Computed values

GFN1-xTB (tight binding) gives NbSi4C5 (P3m1) a density of states within about 0.2 eV of the Fermi level of 0.476 states/eV per atom.
GGA-PBEsol predicts that V3Ru (Fm-3m) has a density of states within about 0.2 eV of the Fermi level of 0.554 states/eV per atom, a mean Fermi velocity of 4.963 10⁵ m/s, a Drude plasma energy (mean over directions) of 6.000 eV and a resistivity times mean free path, ρλ (mean over directions) of 8.426 10⁻¹⁶ Ω m².
HSEsol+SOC predicts that V4MoC4 (I4/m) has a density of states within about 0.2 eV of the Fermi level of 0.340 states/eV per atom.
r²SCAN predicts that Ca2GaSi3 (Pmm2) has a density of states within about 0.2 eV of the Fermi level of 0.382 states/eV per atom, a Drude plasma energy (mean over directions) of 4.780 eV and a resistivity times mean free path, ρλ (mean over directions) of 15.94 10⁻¹⁶ Ω m².
LDA (VWN) gives PtPd3 (P-6m2) a density of states within about 0.2 eV of the Fermi level of 2.081 states/eV per atom and a mean Fermi velocity of 2.519 10⁵ m/s.
optB86b-vdW predicts that LiIrBi2O6 (R3) (-3.6% biaxial strain in the (11-20) plane, other dimensions held) has a density of states within about 0.2 eV of the Fermi level of 0.491 states/eV per atom.
r²SCAN predicts that CdCuO2 (I-42d) has a density of states within about 0.2 eV of the Fermi level of 0.376 states/eV per atom, a spin polarisation near the Fermi level of -97.30 % and a largest spin moment on one atom of 0.631 μB.
r²SCAN predicts that TaWAs2 (Imm2) has a density of states within about 0.2 eV of the Fermi level of 0.339 states/eV per atom, a mean Fermi velocity of 5.188 10⁵ m/s, a shear modulus (Hill average) of 109.0 GPa, a Young's modulus (Hill average) of 277.3 GPa, a Poisson's ratio (Hill average) of 0.272 and a longitudinal speed of sound in a polycrystal of 5.228 km/s.
HSE predicts that Mo2PtB2 (Immm) (on the lattice of Mo2CoB2) has a density of states within about 0.2 eV of the Fermi level of 0.300 states/eV per atom.
MS1 predicts that SrCa2LaNi (P4/mmm) (-2.25% biaxial strain in the (100) plane, other dimensions held) has a density of states within about 0.2 eV of the Fermi level of 0.700 states/eV per atom, an energy relative to the unstrained cell of 9.843 meV/atom and a mean in-plane stress, positive in tension of -1.863 GPa.
r2SCAN+rVV10 predicts that CaIrRuGe2 (I-4m2) (on the lattice of CaCoRuGe2) has a density of states within about 0.2 eV of the Fermi level of 0.501 states/eV per atom.
GGA-PBEsol predicts that AuIn2SnBi (P3m1) has a density of states within about 0.2 eV of the Fermi level of 0.483 states/eV per atom.